Computed values

We ran r²SCAN+SOC on electrons as charge carriers in barium aluminum borate difluoride in No. 190 and found that its S at carrier concentration 1e+18 cm⁻³ and T = 600 K is -482 μV/K, its S at carrier concentration 1e+19 cm⁻³ and T = 600 K is -287 μV/K and its S at carrier concentration 1e+20 cm⁻³ and T = 600 K is -116 μV/K. When valence-band holes in ordered Cd0.5Zn0.5S in No. 122 is calculated with r²SCAN+SOC, the S at carrier concentration 1e+18 cm⁻³ and T = 600 K is 690 μV/K, the S at carrier concentration 1e+19 cm⁻³ and T = 600 K is 492 μV/K, the S at carrier concentration 1e+20 cm⁻³ and T = 600 K is 298 μV/K and the S at carrier concentration 1e+21 cm⁻³ and T = 600 K is 125 μV/K. When valence-band holes in KHgF3 in No. 221 is calculated with r²SCAN+SOC (remark: The undoped crystal's own electrons and holes change the coefficient by 10 μV/K or more up to 10¹⁸ per cm³ at 900 K, and the second set's often at heavier doping and lower temperature too. Those values hang on the gap, and on giving electrons and holes the same relaxation time. r2SCAN usually makes a gap too narrow. HSE06 gives these bands a gap of 2.16 eV), the S at carrier concentration 1e+18 cm⁻³ and T = 600 K is 737 μV/K, the S at carrier concentration 1e+19 cm⁻³ and T = 600 K is 539 μV/K, the S at carrier concentration 1e+20 cm⁻³ and T = 600 K is 341 μV/K and the S at carrier concentration 1e+21 cm⁻³ and T = 600 K is 143 μV/K. We ran HSE06+SOC on electrons as charge carriers in CsHS2O7 in No. 2 and found that its S at carrier concentration 1e+18 cm⁻³ and T = 600 K is -508 μV/K, its S at carrier concentration 1e+19 cm⁻³ and T = 600 K is -312 μV/K and its S at carrier concentration 1e+20 cm⁻³ and T = 600 K is -134 μV/K. We ran r²SCAN+SOC on electrons as charge carriers in thallous tetrafluoroborate in No. 62 and found that its S at carrier concentration 1e+18 cm⁻³ and T = 600 K is -648 μV/K, its S at carrier concentration 1e+19 cm⁻³ and T = 600 K is -450 μV/K, its S at carrier concentration 1e+20 cm⁻³ and T = 600 K is -257 μV/K and its S at carrier concentration 1e+21 cm⁻³ and T = 600 K is -97 μV/K. When valence-band holes in AgHg2InTe4 in No. 121 is calculated with r²SCAN+SOC (remark: The undoped crystal's own electrons and holes change the coefficient by 10 μV/K or more up to 10¹⁹ per cm³ at 300 K, up to 10¹⁹ at 600 K and up to 10²⁰ at 900 K, and the second set's often at heavier doping and lower temperature too. Those values, of which some even have their sign reversed, hang on the gap, and on giving electrons and holes the same relaxation time. r2SCAN usually makes a gap too narrow. HSE06 gives these bands a gap of 0.25 eV), the S at carrier concentration 1e+18 cm⁻³ and T = 600 K is -50 μV/K, the S at carrier concentration 1e+19 cm⁻³ and T = 600 K is 94 μV/K, the S at carrier concentration 1e+20 cm⁻³ and T = 600 K is 159 μV/K and the S at carrier concentration 1e+21 cm⁻³ and T = 600 K is 61 μV/K. When valence-band holes in SrGeV2O8 in No. 15 is calculated with HSE06+SOC, the S at carrier concentration 1e+18 cm⁻³ and T = 600 K is 766 μV/K, the S at carrier concentration 1e+19 cm⁻³ and T = 600 K is 567 μV/K, the S at carrier concentration 1e+20 cm⁻³ and T = 600 K is 369 μV/K and the S at carrier concentration 1e+21 cm⁻³ and T = 600 K is 172 μV/K. When holes in γ-PdCl2 in P21/c is calculated with HSE06+SOC, the S at carrier concentration 1e+18 cm⁻³ and T = 600 K is 661 μV/K, the S at carrier concentration 1e+19 cm⁻³ and T = 600 K is 464 μV/K, the S at carrier concentration 1e+20 cm⁻³ and T = 600 K is 273 μV/K and the S at carrier concentration 1e+21 cm⁻³ and T = 600 K is 132 μV/K.